Calculated properties

r2SCAN gives the orthorhombic CaMg4Ag(100) surface in Pmma, No. 51 (CaMgAg termination above Mg) an electron work function of 3.41 eV.
r2SCAN predicts that the monoclinic GdY15O24(110) surface in C2, No. 5 (Y3O6 termination above Y, from the bulk band edges) has an ionization energy of 5.03 eV.
r²SCAN with HSE06 band edges gives Tm_Sr in monoclinic Sr5Ti2N6 in C2/c, No. 15 (Wyck. 8f, x/a = 0.16, y/b = 0.38, z/c = 0.72) (remark: further charges may be stable; 4f levels left out) a donor level (0/+1) above E_v of 2.22 eV and a donor level (0/+1) below E_c of 0.37 eV.
r²SCAN+rVV10 with HSE06 band edges gives Te_Al in chalcopyrite copper aluminum telluride a triple acceptor level (-3/-2) above E_v of 1.79 eV and a triple acceptor level (-3/-2) below E_c of 0.47 eV.
r2SCAN gives the tetragonal BaLa2PtO5(100) surface in P4/mbm, No. 127 (La termination above 2 O) an unoccupied surface-state position below the conduction band edge of 0.64 eV and a half the trace of the surface stress tensor (tensile positive) of 0.3 N/m.
r²SCAN with HSE06 band edges gives P_Si in orthorhombic Cu2ZnSiS4 (CZSiS) in Pmn2_1, No. 31 a number of unpaired electrons (q = +1) of 0.00, a number of unpaired electrons (q = 0) of 1 and a number of unpaired electrons (q = -1) of 0.00.
r2SCAN predicts that the hexagonal Zr5AlSn3(0001) surface in P6_3/mcm, No. 193 (half a plane of Zr2Al termination above Zr3Sn3) has an outward shift δz of outer Zr atoms with respect to mid-slab of -0.22 Å and an outward shift δz of outer Al atoms with respect to mid-slab of -0.05 Å.
r²SCAN+rVV10 gives the (10-1) facet of monoclinic Tl2Te3 (dithallium tritelluride) in C2/c, No. 15 (Te termination above Tl) a half the trace of the surface stress tensor (tensile positive) of 0.1 N/m.
r²SCAN with HSE06 band edges predicts that Ca_Sr in cubic SrCa3O4 in Pm-3m, No. 221 (growth conditions most conducive to defect formation) (remark: Its formation energy is below zero at every Fermi level, so either the crystal takes up this defect in bulk, or a competing phase that would limit it isn't listed) has an E_f(q = 0, E_F = E_VBM) of -0.40 eV.
HSE06 gives the orthorhombic Cd(NH3)2B6O10N2H6(010) surface in Fdd2, No. 43 (H termination above 2 H, N, H, H and N, from the bulk band edges) an ionization energy of 4.51 eV.
r2SCAN gives the half-Heusler TiIrSb(100) surface in F-43m, No. 216 (TiSb termination above Ir, from the bulk band edges) an E_vac − E_CBM of 3.25 eV.
r2SCAN predicts that the (111) surface of MgAg2In in Fm-3m (ending in half a plane of In over Ag) has a surface energy per unit area of 1.02 J/m2.
r²SCAN with HSE06 band edges predicts that Zr_Pr in tetragonal Pr2O2Te (praseodymium oxytelluride) in I4/mmm, No. 139 (remark: further charges may be stable) has a N_unpaired (excluding 4f, q = +1) of 0.00 and a N_unpaired (excluding 4f, q = 0) of 1.
r2SCAN gives the monoclinic Sc6Se2S(010) surface in P2_1/c, No. 14 (half a plane of Sc termination above Se) an electron work function of 3.19 eV.
r2SCAN gives the (110) facet of orthorhombic CaB4O7 (calcium tetraborate) in Pmn2_1, No. 31 (BO termination above 2 O, from the bulk band edges) an ionization energy of 7.24 eV.
r²SCAN with HSE06 band edges gives S_Se in cubic RuSe2 (ruthenium diselenide) in Pa-3, No. 205 (growth conditions most conducive to defect formation) a formation energy with the Fermi level at midgap of 0.21 eV.
r2SCAN gives the rhombohedral dichromium triselenide(0001) surface (Cr termination above 3 Se) an electron work function of 3.72 eV.
r2SCAN predicts that the (001) surface of Cr3PdN in P-4m2 (ending in CrPd over Cr) has an electron work function of 3.90 eV.
r²SCAN+rVV10 gives the tetragonal KEuCu2Te4(001) surface in P4mm, No. 99 (half a plane of K termination above 2 Te and, on the other side, half a plane of K termination above Te) an average surface formation energy of 0.46 J/m2 and an isotropic part of the mean tensile surface stress of -0.1 N/m.
HSE06 gives the monoclinic praseodymium scandium borate(001) surface (O termination above O and B, from the bulk band edges) (remark: 4f levels left out) an E_vac − E_CBM of 1.54 eV.
HSE06 gives the monoclinic Ba2Pd(PO4)2(001) surface in C2/m, No. 12 (O termination above O and Ba, from the bulk band edges) an ionization energy of 6.38 eV.
r²SCAN+rVV10 gives the O–Pb exchange defect in β-lead monoxide in Pbcm, No. 57 (charge: 0) (remark: ends as another defect, in which an exchanged atom lies far from the site that it was given) a site-exchange energy for two neighboring atoms of 8.08 eV.
r2SCAN gives neutral V_Ca in cubic Ca4Al6O13 (C4A3) in I-43m, No. 217 (calcium-rich environment) a formation energy before geometry optimization of 11.13 eV and a Δμ_tot of 2 μB.
r²SCAN with HSE06 band edges predicts that N_O in cubic La3YO6 in Ia-3, No. 206 (growth conditions most conducive to defect formation) has a formation energy with the Fermi level at midgap of 1.77 eV.
r2SCAN gives the monoclinic Ca4MgRh(010) surface in C2/c, No. 15 (2 Ca termination above Mg) an outward shift δz of outer Ca atoms with respect to mid-slab of 0.01 Å.
r2SCAN predicts that an isolated Sn solute atom in tetragonal Mn7Pd9 in I4/mmm, No. 139 (remark: it replaces Mn; with a chemical potential of -0.88 eV for the replaced atom) has a solution energy referenced to the solute's elemental chemical potential of -1.16 eV.
HSE06 gives Nb_i in monoclinic strontium metaniobate (remark: further charges may be stable) a transition level (+3/+5) above E_v of 3.29 eV, a transition level (+3/+5) below E_c of 1.25 eV, a triple donor level (+2/+3) above E_v of 3.58 eV, a triple donor level (+2/+3) below E_c of 0.95 eV, a double donor level (+1/+2) above E_v of 3.73 eV and a double donor level (+1/+2) below E_c of 0.80 eV.
HSE06 gives the tetragonal Al2SiTe(110) surface in I-42d, No. 122 (Al termination above SiTe, from the bulk band edges) an E_vac − E_CBM of 3.75 eV.
r²SCAN with HSE06 band edges gives Pr on Hg's site in SrHg2O2Cl2 in P21/c (site 4e at 0.4 0.67 0.37, in equilibrium with the phases into which the crystal would decompose) (remark: further charges may be stable) a formation energy with the Fermi level at midgap of 0.16 eV.
r²SCAN+rVV10 with HSE06 band edges gives a vanadium dopant on a Zn site in orthorhombic Ba2ZnBi2 in Ibam, No. 72 a donor level (0/+1) above E_v of 0.28 eV and a donor level (0/+1) below E_c of 0.27 eV.
r²SCAN with HSE06 band edges gives V_Sr in tetragonal BaSr2GaO4F in I4/mcm, No. 140 (remark: further charges may be stable) a double acceptor level (-2/-1) above E_v of 1.61 eV and a double acceptor level (-2/-1) below E_c of 4.12 eV.
r2SCAN gives the trigonal LaInIrO6(10-10) surface in P-31c, No. 163 (In (out of InIrO2) termination above 2 O, IrO2 (out of InIrO2), 2 O, 2 La, 2 O and InIrO2) an outward shift δz of outer In atoms with respect to mid-slab of -0.27 Å.